First-principles data

crystal	space group	method	calculated E_gap [eV]
KNO₂ (potassium nitrite)	Cm	DD-PBE0	7.75
Ga2AlP2As	I-4m2	HSE06	2.14